Calculated properties

An ordered monolayer of the phosphonic acid C4H11O3P (R-PO(OH)2 → RPO3H* + H*, R = butyl, H* on a surface anion) on clean rutile GeO$_2$ (110) surface (2.8 × 10¹⁴ molecules/cm², 1 per cell) was studied in optB88-vdW on rev-vdW-DF2 geometries (remark: not checked against measurements; sensitive to the slab's thickness), where its reaction energy per molecule relative to the uncoated surface and gas-phase molecules (negative = favorable) equals -3.47 eV.

An ordered monolayer of the phosphonic acid C18H39O3P (R-PO(OH)2 → RPO3H* + ½ H2, R = octadecyl) on bare Al(111) substrate (4.15 × 10¹⁴ molecules/cm², 2 per cell) was studied in r2SCAN+rVV10 on rev-vdW-DF2 geometries (remark: not checked against measurements; a thicker slab binds a little more weakly), where its reaction energy per molecule relative to the uncoated surface and gas-phase molecules (negative = favorable) equals -3.89 eV.

An ordered monolayer of the amine C18H39N (R-NH2 → RNH2*, R = octadecyl) on clean AlN(10-10) (3.24 × 10¹⁴ molecules/cm², 1 per cell) was studied in rev-vdW-DF2 (remark: not checked against measurements; protons moved, so the layer isn't quite the equation's product), where its reaction energy per molecule relative to the uncoated surface and gas-phase molecules (negative = favorable) equals -3.89 eV and its monolayer formation energy per unit area from the uncoated surface and the gas (negative if favourable) equals -12.6 eV/nm².

An ordered monolayer of the phosphonic acid C11H25O3P (R-PO(OH)2 → RPO3H* + ½ H2, R = undecyl) on bare Pt(111) substrate (5 × 10¹⁴ molecules/cm², 1 per cell) was studied in rev-vdW-DF2 (remark: not checked against measurements; includes a rearrangement of the surface), where its reaction energy per molecule relative to the uncoated surface and gas-phase molecules (negative = favorable) equals -1.64 eV and its monolayer formation energy per unit area from the uncoated surface and the gas (negative if favourable) equals -8.2 eV/nm².

An ordered monolayer of the amine C8H19N (R-NH2 → RNH2*, R = octyl) on bare Rh(111) substrate (4.6 × 10¹⁴ molecules/cm², 2 per cell) was studied in BEEF-vdW on rev-vdW-DF2 geometries (remark: not checked against measurements), where its reaction energy per molecule relative to the uncoated surface and gas-phase molecules (negative = favorable) equals -1.05 eV and its bare-substrate work function equals 5.36 eV.

Within BEEF-vdW on rev-vdW-DF2 geometries, an ordered monolayer of the carboxylic acid C11H5F17O2 (R-COOH → RCOO* + H*, R = 1H,1H,2H,2H-perfluorodecyl, H* on a surface anion) on clean GaN(10-10) (2.43 × 10¹⁴ molecules/cm², 2 per cell) (remark: not checked against measurements) is found to have a reaction energy per molecule relative to the uncoated surface and gas-phase molecules (negative = favorable) of -4.03 eV.

Within r2SCAN+rVV10 on rev-vdW-DF2 geometries, an ordered monolayer of the carboxylic acid C8H8O2 (R-COOH → RCOO* + H*, R = benzyl, H* on a surface anion) on clean monoclinic WO$_3$(001) (3.69 × 10¹⁴ molecules/cm², 2 per cell) (remark: not checked against measurements; protons moved, so the layer isn't quite the equation's product) is found to have a reaction energy per molecule relative to the uncoated surface and gas-phase molecules (negative = favorable) of -1.78 eV.

Within BEEF-vdW on rev-vdW-DF2 geometries, an ordered monolayer of the amine C6H7N (R-NH2 → RNH2*, R = phenyl) on clean rutile TiO$_2$ (110) surface (5.23 × 10¹⁴ molecules/cm², 2 per cell) (remark: not checked against measurements; sensitive to the slab's thickness; not every molecule is bonded to the surface) is found to have a reaction energy per molecule relative to the uncoated surface and gas-phase molecules (negative = favorable) of -0.84 eV.

Within r2SCAN+rVV10 on rev-vdW-DF2 geometries, an ordered monolayer of the phosphonic acid C6H7O3P (R-PO(OH)2 → RPO3H* + H*, R = phenyl, H* on a surface anion) on clean wz-ZnO(10-10) surface (3.98 × 10¹⁴ molecules/cm², 2 per cell) (remark: not checked against measurements; protons moved, so the layer isn't quite the equation's product) is found to have a reaction energy per molecule relative to the uncoated surface and gas-phase molecules (negative = favorable) of -3.51 eV.

An ordered monolayer of the thiol C6H6S (R-SH → RS* + ½ H2, R = phenyl) on bare Ir(111) substrate (4.49 × 10¹⁴ molecules/cm², 2 per cell) was studied in r2SCAN+rVV10 on rev-vdW-DF2 geometries (remark: not checked against measurements; a thicker slab probably binds a little more strongly), where its reaction energy per molecule relative to the uncoated surface and gas-phase molecules (negative = favorable) equals -1.92 eV.

An ordered monolayer of the carboxylic acid C7H6O2 (R-COOH → RCOO* + ½ H2, R = phenyl) on bare Ag(111) substrate (3.47 × 10¹⁴ molecules/cm², 1 per cell) was studied in rev-vdW-DF2 (remark: not checked against measurements), where its reaction energy per molecule relative to the uncoated surface and gas-phase molecules (negative = favorable) equals -0.48 eV, its monolayer formation energy per unit area from the uncoated surface and the gas (negative if favourable) equals -1.7 eV/nm² and its bare-substrate work function equals 4.76 eV.